Simulation summary

According to scalar-relativistic LDA, the K–Sc pair (neutral atoms, isolated) (lowest electronic state found, relative to the separated-atom limit) (remark: not checked against measurements) has a pair potential V(r) at r = 1.1 Å of 59.18 eV, a pair potential V(r) at r = 1.2 Å of 40.65 eV, a pair potential V(r) at r = 1.3 Å of 28.01 eV, a pair potential V(r) at r = 1.4 Å of 19.24 eV, a pair potential V(r) at r = 1.5 Å of 13.12 eV and a pair potential V(r) at r = 1.6 Å of 8.874 eV.
At the RPBE//r²SCAN+rVV10 level, the etch step (*O)SiF3 + HF(g) → *OH + SiF4(g) (HF breaking the last Si-O back bond; once the site has reacted with 1 HF) on amorphous SiO₂ (4.1 OH/nm²) (starting geometry around one Si atom: Si-F bonds of 1.56, 1.57 and 1.57 Å, Si-O bond of 1.59 Å, in a cell of 1.45 nm²) (remark: r2SCAN+rVV10 missed its lab check on barriers; one patch of a glass that a learned potential made; one site of one small amorphous model; the saddle covers only part of the step; the surface is metastable, as it has a lower form) shows an intrinsic barrier from the adsorbed state of 1.51 eV, an ETS relative to the separated reactants of 1.13 eV and a backward barrier from the adsorbed product state of 1.18 eV.
According to DFT (LDA), a rutile TiO₂ supercell (8 formula units) with 1 La and 1 Sb substituting for Ti atoms (lowest-energy configuration found, relaxed to zero stress, space group C2, ideal rutile axes with a ≤ b, single domain at 0 K and constant strain) (remark: the same calculation in r2SCAN+rVV10 missed its lab check; the rutile cell is partly reconstructed; functionals give different forms of the rutile cell; the cell is polar, so this may be a frozen ferroelectric's response; undoped rutile TiO2 comes out much too soft) has a dielectric constant along c between fields of ±1 MV/cm of 70.6, an induced polarisation along the c axis at 1 MV/cm of 6.16 μC cm⁻² and an energy-storage density W at E = 1 MV/cm (E ∥ c) of 3.05 J/cm³.
At the PBE0-D3(BJ)//ωB97X-D3(BJ) level, the gas-phase ion-pair formation e⁻ + InH(NMe3) → In(NMe3)⁺ + H⁻ + e⁻ (remark: not checked against measurements) shows a thermochemical reaction threshold ΔE(0 K) of 6.67 eV.
According to HSE06-D3(BJ)//r²SCAN+rVV10, the reaction [C4H9S]* + Hf(NEtMe)4 → NEtMe* + [C4H9S]Hf(NEtMe)3 (Hf(NEtMe)4 = tetrakis(ethylmethylamido)hafnium) at a full inhibitor layer of butanethiol (bound by BuSH + OH* → C4H9S* + H2O; 3.3 per nm²), less one molecule per cell, on OH-terminated amorphous HfO₂ (6.7 OH nm⁻²) (A = 1.19 nm² per cell) (remark: not checked against measurements; an unconfirmed saddle; one patch of a glass that a learned potential made) has an apparent activation energy relative to the separated reactants of 0.37 eV and a transition-state energy relative to the adsorbed state of 1.61 eV.
At the DFT-r2SCAN level, a freestanding [110]-oriented nanowire, 0.8 nm in diameter, of cubic Pt-Al compound PtAl (space group P2₁3, cubic) (24-atom Al₁₂Pt₁₂ repeat unit) shows a Fermi-level DOS per atom of 0.465 states/(eV atom).
According to RPBE//rev-vdW-DF2, SiF₂_ad → SiF_ad + F_ad on PtSi (011) (Si-terminated, axes b < a < c) has an Ea from the adsorbed reactant of 0.85 eV and an energy of the activated complex relative to the reactant in the gas phase of -0.60 eV.
At the DFT-r2SCAN level, a silicon–nitrogen divacancy in β-silicon nitride (N site type: 3 × Si at mean 1.74 Å, spin polarization 1 μB at q = 0 and 0 μB at q = -1, metastable minimum used for q = 0) (remark: such values missed their lab check) shows an effective phonon energy ħΩ in charge state 0, along the 0/-1 configuration coordinate of 68 meV, a ΔE_rel at q = -1, initial geometry q = 0 of 0.78 eV, a Huang–Rhys factor S for relaxation in charge state -1 from the geometry of charge state 0 of 8.5, an effective phonon energy ħΩ in charge state -1, along the 0/-1 configuration coordinate of 82 meV and an emission bandwidth at 0 K for electron capture by a center of charge 0 of 0.65 eV.
At the DLPNO-CCSD(T)/CBS//B3LYP-D4 plus ωB97M-V/SMD solvation level, the aqueous reaction H3PO4 + As(OH)2(OAs(OH)2) → P(O)(OH)2(OAs(OH)2) + As(OH)3 (undissociated molecules at 1 mol/L in pure water, no explicit solvent) (remark: checked against only a few measurements) shows a Gibbs free energy of reaction at 25 °C of -14.3 kJ/mol.
At the ωB97M-V without VV10//ωB97X-D3(BJ) level, gaseous Ni(EtCp) (name: (ethylcyclopentadienyl)nickel) (remark: not checked against measurements) shows an α_iso (static, electronic) of 15.3 Å^3.
According to r²SCAN+rVV10, NO adsorbed on W(110), with half a layer of O in threefold hollows (2×1) (coverage 0.88 per nm², intact) (remark: not checked against measurements) has an adsorption energy, defined as E(adsorbate/surface) − E(surface) − E(free adsorbate) of -3.05 eV.
At the HSE06 on r²SCAN+rVV10 geometries level, ZrO₂ in the tetragonal P42/nmc structure with Ni replacing 9.38% of the cations, charge-balanced by vacancies on 4.69% of the O sites (fully relaxed Zr₂₉Ni₃O₆₁ supercell, one special quasi-random structure) (remark: the same calculation in r2SCAN+rVV10 missed its lab check) shows an energy relative to the polar orthorhombic Pca2_1 phase of -32.2 meV per formula unit.
According to ωB97M-V//ωB97X-D3(BJ), gas-phase SiFBr₃ fragmenting into SiBr₃ and atomic fluorine (remark: not checked against measurements) has a D_0 of 6.43 eV.
According to DD-RSH-CAM + a hydrogenic model with r²SCAN's band mass, an Al atom occupying a Cd lattice site in wurtzite cadmium sulfide (remark: this method missed its lab check) has a (+1/0) level relative to the valence band maximum of 2.78 eV and a (+1/0) level's depth below the conduction band minimum of 0.03 eV. As measured, CdS (P63mc) has a defect level below the conduction band of 0.03 eV (for Al, donor, on Cd site) and a defect level below the conduction band of 0.03 eV (for Al, donor, Cd site).
At the r²SCAN+rVV10 level, a surface Si atom (bonded to 4 Ni and Si, and to Cl and Ta of the adsorbate; level with the adsorbate-free surface's top heavy atom) beside intact adsorbed TaCl5 on clean (010)-oriented NiSi surface (Pnma convention, b shorter than a and c) (θ = 0.89 nm⁻²) (remark: the thin slab distorts; the surface is metastable, as it has a lower form; at best metastable, as a reacted form is lower) shows a shortest Si–Ni bond length of 2.32 Å, a distance from Si to its farthest bonded Ni neighbor of 2.41 Å, a bonded Si–Si distance of 2.49 Å, a length of the Si-Cl bond to the adsorbed species of 2.18 Å and a length of the Si-Ta bond to the adsorbed species of 3.10 Å.
At the ωB97M-V//ωB97X-D3(BJ) level, the gas-phase dissociative electron attachment e⁻ + Me2SO → CH3SO + CH3⁻ (parent molecule: dimethyl sulfoxide) (remark: not checked against measurements) shows a thermochemical reaction threshold ΔE(0 K) of 2.18 eV.